First-principles data

| formula | symmetry | case | method | remark | mean Fermi speed [10⁵ m/s] |
|---|---|---|---|---|---|
| AuGeAs2 | C2/m | at 20 GPa | PBEsol | doubtful | 10.03 |
| WRuNi2 | P4/mmm | - | LDA | doubtful | 2.779 |
| Ir3In | Pm-3m | - | SG4 | doubtful | 3.274 |
| RuPtGa2 | Fm-3m, No. 225 | - | HISS | doubtful | 5.038 |
| SrCa2Si | P4/mmm, No. 123 | - | r2SCAN+rVV10 | - | 3.870 |
| BaIrTe | P-6m2, No. 187 | - | r2SCAN+rVV10 | doubtful | 3.819 |
| Heusler YAu2In | - | - | vdW-DF2 | doubtful | 7.578 |
| Ba2SrCa | Cmm2 | - | rev-vdW-DF2 | doubtful | 2.217 |
| SrCaZnGa | F-43m, No. 216 | constrained to the SrCaMgGa lattice | HSEsol | doubtful | 7.347 |
| PdCd | Pm-3m | - | HSE06 | doubtful | 8.846 |
| Pd2AuIn | P4/mmm, No. 123 | - | r²SCAN | doubtful | 5.652 |
| PtSb2 | Fm-3m | - | WC | doubtful | 7.254 |